DFT results

Within r²SCAN + one-dimensional multiphonon theory with HSE06 coupling, a substitutional N impurity at the O site in monoclinic hafnium dioxide (O site type: 3 × Hf at mean 2.08 Å, spin polarization 1 μB at q = +2 and 0 μB at q = +1, metastable minimum used for q = +1) (remark: it has rearranged away from the named sites; one charge is never the lowest (negative U); other routes probably dominate; such values missed their lab check badly, and real capture can be far faster) is found to have an electron trapping cross-section at room temperature, direct multiphonon mechanism, trap charge +2 before capture of 5.6e-24 cm².